First-principles data

formula & symmetry & case & theory & typical Ni–Ni nearest-neighbor distance [Å] & typical nearest-neighbor distance from Ni to Al [Å] & typical Al–Al nearest-neighbor distance [Å] \\
\hline
Ni2Al3 & P-3m1 & randomly placed Ni atoms on Al sites, 3.0 per 100 lattice sites, or 5% of the Al sites & DFT (PBEsol) & 2.67 & 2.40 & 2.71 \\